DFT results

a calculation of Ce³⁺'s light (r2SCAN+U ΔSCF and a learned potential's force constants) gives Gd4Si3O12 (R3, No. 146) (site: Gd4) a width of each of the two Ce³⁺ emission bands at 300 K of 501 meV.